DFT-r2SCAN run on tetragonal (P42/nmc) phase of Hf0.5Zr0.5O2 with cation-site Y on 6.25% of cation sites and anion-site H on 3.12% of anion sites, zero stress, one Hf15Zr15Y2O62H2 special quasirandom structure (SQS) (remark: the same calculation in r2SCAN+rVV10 missed its lab check; the tetragonal cell is distorted, and is tetragonal only on average; functionals disagree widely) finished: direction-averaged clamped-strain static permittivity = 39.0, minimum principal static dielectric constant (clamped, constant strain) = 19.9, intermediate principal clamped static permittivity ε^S = 45.5, largest principal static εr at constant strain = 51.4
DFT-r2SCAN run on hexagonal Ta2AlC in P6_3/mmc, vacancy-mediated Na diffusion, on the Al sublattice, in a pair with one Al vacancy finished: μ(Na) at the transition state = 0 μ_B, defect relaxation volume in the saddle-point configuration = 8.0 Å3, shortest Na–Ta separation in the transition-state geometry = 2.87 Å, shortest Na–Al separation in the transition-state geometry = 2.99 Å
RPBE run on S at the Σ5 (310)/[001] symmetric tilt GB in body-centred cubic W, solute coverage of one atom per 0.79 nm² (remark: only its sign in r2SCAN was checked against measurements) finished: change in ideal work of separation per segregant atom, Rice-Wang thermodynamic model, segregant at its most favourable site on either fracture surface (negative if embrittling) = -3.13 eV
transition-state theory on HSE06-D3(BJ)//r2SCAN+rVV10 with a CCSD(T) cluster correction run on Ge(111), with one H on each top Ge atom, etch step (*Ge)GeH3 + HCl(g) → *GeH + GeH3Cl(g) (HCl breaking the last Ge-Ge back bond), 1.25 nm² cell (remark: r2SCAN+rVV10 missed its lab check on barriers) finished: log10 of the reaction rate per free site in s⁻¹ from the gas phase at 1 Torr and 25 °C = -26.0, log10 of the reaction rate per free site in s⁻¹ from the gas phase at 1 Torr and 250 °C = -13.9, log10 of the reaction rate per free site in s⁻¹ from the gas phase at 1 Torr and 600 °C = -7.3, log10 of the forward rate constant (s⁻¹) at 25 °C, starting from the adsorbed reactant = -20.4, log10 of the forward rate constant (s⁻¹) at 250 °C, starting from the adsorbed reactant = -7.6
PBEsol ΔSCF on r2SCAN+rVV10 geometries run on fluorinated β-Ga2O3(010), with 2.9 terminal F and 8.7 bridging F per nm², Cl atom (in Cl3Hf; bonded to Hf, and to Ga of the surface) of reacted HfCl4 (split into Cl3Hf (on F and Ga) and Cl (on Ga)), coverage 0.73 per nm² (remark: not checked against measurements; the surface is metastable, as it has a lower form; other products may be lower) finished: Cl 2p3/2 BE shift (reference: Cl attached to Hf in HfCl4 vapor) = -0.35 eV
DFT-r2SCAN run on amorphous In-Ga oxide (In:Ga = 3:1), O atom (bonded to 2 In and 2 Ga at 1.89 to 2.27 Å), defect-free, quenched sample 7 (remark: such values missed their lab check; a learned potential made the glass) finished: ¹⁷O NMR quadrupolar coupling parameter C_Q = -2.32 MHz, asymmetry ηQ of the quadrupole coupling tensor = 0.59
DFT-r2SCAN run on a-InGaZnO4, O atom (bonded to 1 In, 1 Ga and 1 Zn; 2.84 Å from the defect) at an O vacancy with one H 4.2 Å away (charge -1; as H on metal; the missing O was bonded to 2 In, 1 Ga and 1 Zn; the metals nearest to the vacant site are In at 1.6 Å, In at 2.0 Å, Zn at 2.2 Å, Ga at 3.3 Å and Ga at 3.4 Å) (remark: not checked against measurements; a learned potential made the glass; metals trap two of the electrons, and in HSE06 such forms are almost never as stable as charge +1; without the cell's charged background, about 0.2 eV higher per unit of positive charge; with the core hole its sign may differ) finished: initial-state O 1s core-level binding energy shift relative to the O average in the defect-free film = 0.09 eV, initial-state chemical shift of the O 1s XPS binding energy from the same atom's defect-free value = 0.11 eV
DFT-r2SCAN run on W(110)/a-HfO2/W(110) stack with 6.2 extra O atoms per nm², W atom (bonded to 1 H at 1.85 Å, 2 O at 2.14 to 2.18 Å and 6 W at 2.70 to 3.29 Å; bonded to the added H; in the electrode's outer plane) at interstitial H (1.2 Å outside the electrode's outer plane) in a stack (remark: one small model of the interface; the stack has a lower, rebuilt form) finished: W Bader charge (ground state) = 0.71 e
DFT-HSE06 run on monoclinic HfO2 in P21/c, F on O's site next to Ti on Hf's site, charge 0, spin 1/2, on the O site with 3 Hf at a mean 2.08 Å, about C1 symmetry, nucleus: Hf with 7 O at 2.06 to 2.26 Å, 3.33 Å from the atom with the most spin (remark: hardly checked against measurements for such a metal; the isotropic part lacks core polarization) finished: principal component of A(¹⁷⁷Hf) with the smallest absolute value = 8.12 MHz, hafnium-177 hyperfine interaction tensor eigenvalue with the middle absolute value = 8.58 MHz, ¹⁷⁷Hf A-tensor eigenvalue of largest magnitude = 9.09 MHz
DFT-r2SCAN run on cubic SrO in Fm-3m, (110) face, Sr atom 1.67 Å beneath the outermost atom of a relaxed 1×1 slab, Sr–O-terminated on both sides, thickness 16.4 Å, interlayer spacing 1.82 Å at the cleavage plane finished: out-of-plane displacement Δz from the bulk site (positive outward) = 0.05 Å, in-plane displacement from the bulk position = 0.00 Å, Bader charge = 1.51 e, d_min(Sr-O) = 2.404 Å
r2SCAN+rVV10//rev-vdW-DF2 run on O2(a) → 2 O(a) over Rh(211) predosed with O to 7.5 atoms/nm², slab cell with a surface area of 1.07 nm² (remark: the same calculation in rev-vdW-DF2 missed its lab check on clean surfaces' barriers; the layer rearranges into a higher form than its reference, and a lower one may exist; any barrier to entering the layer is left out; no saddle, as the path falls straight to the products; the slab's lower magnetic state isn't used; the top lies below the separated reactants or products) finished: maximum energy along the proposed reaction path, relative to the gas-phase reactant = -1.18 eV
PBEsol ΔSCF on r2SCAN+rVV10 geometries run on clean (111) surface of copper, Cl atom (in Cl4Ta; bonded to Ta) of the adsorbed product of the step TaCl5 → TaCl4* + Cl*, coverage = 1.14/nm2 (remark: its lab check passed, but had no case like this; the product may have lower forms) finished: EB(Cl 2p3/2) (EF = 0, calibrated to one experimental line) = 198.69 eV